Calculations on intermetallic Ta₂W₃Mo₂ (space group R3̄m) ((0001) biaxial strain, ε = -1%) with HSE12s yield a theoretical energy gap of 0.0 eV.